DFT results

YNbO4 (P4/nbm) by DFT-PBE (remark: doubtful) → hole mass (harmonic mean over directions) 2.392 m_e